{"compound": "SrBa2Ge6", "space_group": "Immm", "system": "point defect K(Sr), 1 in 4", "method": "WC", "DOS near E_F (about ±0.4 eV) [states/eV per atom]": 0.284}
{"compound": "Re5Ta2", "space_group": "C2/m", "method": "r²SCAN", "DOS near E_F (about ±0.4 eV) [states/eV per atom]": 0.659}
{"compound": "Cu", "space_group": "C2/m", "system": "point defect Fe(Cu) (site 1 of 2), 1 in 27", "method": "HSE", "DOS near E_F (about ±0.4 eV) [states/eV per atom]": 0.238, "spin polarization ratio near the Fermi energy [%]": -7.59, "cell spin magnetic moment [Bohr magnetons]": 2.831, "largest local magnetic moment (spin contribution) [Bohr magnetons]": 3.054}
{"compound": "ZrTiIr2Co2Zn2", "space_group": "P-4m2", "system": "neutral Ir vacancy, 32-atom cell", "method": "vdW-DF2", "DOS near E_F (about ±0.4 eV) [states/eV per atom]": 0.451}
{"compound": "Mg2La2Sb2N", "space_group": "I4/mmm", "system": "neutral N vacancy, 35-atom cell", "method": "r²SCAN", "DOS near E_F (about ±0.4 eV) [states/eV per atom]": 0.352}
{"compound": "BaNi4Ga6", "space_group": "P-6m2", "system": "neutral Ga vacancy (11-fold site), 33-atom cell", "method": "r2SCAN+rVV10", "DOS near E_F (about ±0.4 eV) [states/eV per atom]": 0.450}
{"compound": "Pd3V4Ti2", "space_group": "Fmm2", "method": "HSE", "DOS near E_F (about ±0.4 eV) [states/eV per atom]": 0.883}
{"compound": "Zn4Cu4Hf", "space_group": "I4/mmm", "system": "point defect Ga(Zn), 1 in 12", "method": "DFT-LDA", "DOS near E_F (about ±0.4 eV) [states/eV per atom]": 0.342}
{"compound": "In2Zn", "space_group": "Fm-3m", "system": "point defect Cd(In), 1 in 16", "method": "r2SCAN+SOC", "remark": "doubtful", "DOS near E_F (about ±0.4 eV) [states/eV per atom]": 0.328}
{"compound": "In2Ag2MgBa", "space_group": "C2/m", "system": "point defect Sr(Ba), 1 in 4", "method": "GGA-PBEsol", "DOS near E_F (about ±0.4 eV) [states/eV per atom]": 0.493}
{"compound": "ScMoCr4", "space_group": "F-43m", "system": "Co substituting for Cr, 25% Co", "method": "DFT-LDA", "DOS near E_F (about ±0.4 eV) [states/eV per atom]": 1.168}
{"compound": "CoIrSr2Si2", "space_group": "P-4m2", "method": "r2SCAN+rVV10", "DOS near E_F (about ±0.4 eV) [states/eV per atom]": 0.491}